First-principles data

unsupported 5-cation-layer slab model of the (111) surface of cubic fluorite CeO2 (Fm-3m), double-sided H2O adsorption, 1 per side per 51 Å² cell by one-shot HSE06 on r²SCAN+rVV10 orbitals and geometries (remark: not checked against measurements) => energy relative to the bulk cubic (fluorite, Fm-3m) phase and free H2O at 0 K 206.4 meV per cation